At the optB88-vdW level, 1T-hafnium(IV) sulfide (P-3m1) shows a lowest ω_opt(Γ) (< 0 if imaginary) of 145.6 1/cm. At the LAK level, cubic PbZrO3 (Pm-3m) shows a lowest ω_opt(Γ) (< 0 if imaginary) of -129.9 1/cm. At the SevenNet-0 (machine-learned potential) level, WC-type hafnium monosulfide shows a lowest ω_opt(Γ) (< 0 if imaginary) of 183.3 1/cm. At the PET-MAD-S 1.6 (machine-learned potential) level, PdNiSi₂ (P4mm) (at a pressure of 3 GPa) shows a lowest ω_opt(Γ) (< 0 if imaginary) of 145.3 1/cm. At the PET-OMat-S (machine-learned potential) level, KHg4As3 (P4/mmm) (remark: doubtful: it relaxed to a cell whose proportions differ from the given one's by over 8%) shows a lowest ω_opt(Γ) (< 0 if imaginary) of 16.65 1/cm. At the PBEsol level, SnSiO4 (Cmmm) (+1% biaxial strain in the (001) plane) shows a lowest ω_opt(Γ) (< 0 if imaginary) of 141.4 1/cm and an orientationally averaged electronic relative permittivity ε_r,∞ of 4.122. At the PBEsol level, zinc-blende gallium monoarsenide (F-43m) (-2% (110) biaxial strain) shows a lowest ω_opt(Γ) (< 0 if imaginary) of 268.3 1/cm. At the revPBE+D3 level, Al₅P₄Bi (I-4) shows a lowest ω_opt(Γ) (< 0 if imaginary) of 99.91 1/cm. At the PBE+D3(BJ) level, carbon (Fd-3m) (+2% (001) biaxial strain) shows a lowest ω_opt(Γ) (< 0 if imaginary) of 1254 1/cm. At the rigid-ion Morse (force field) level, ordered TiSn₀.₅Si₀.₅O₄ (Pmmm) shows a lowest ω_opt(Γ) (< 0 if imaginary) of -189.2 1/cm. At the PET-MAD-S 1.6 (machine-learned potential) level, B11 TiAg (uniaxial strain ∥ [100]: +1.5%) shows a lowest ω_opt(Γ) (< 0 if imaginary) of 102.6 1/cm. At the revPBE+D3(BJ) level, Ag3Cl2Br (P-6m2) shows a lowest ω_opt(Γ) (< 0 if imaginary) of 12.94 1/cm. According to PET-OMat-S (machine-learned potential), tin triphosphide (R-3m) (uniaxial strain ∥ [0001]: +3%) has a lowest ω_opt(Γ) (< 0 if imaginary) of 72.84 1/cm. At the LDA level, L10 AuCu (P4/mmm) (+0.5% biaxial strain in the (001) plane) shows a lowest ω_opt(Γ) (< 0 if imaginary) of 149.8 1/cm. According to MACE-MPA-0 (machine-learned potential), ScGaAl₂O₆ (Cm) has a lowest ω_opt(Γ) (< 0 if imaginary) of 125.5 1/cm. According to SevenNet-0 (machine-learned potential), ordered NaTa₀.₅Nb₀.₅O₃ (R3) has a lowest ω_opt(Γ) (< 0 if imaginary) of 72.62 1/cm.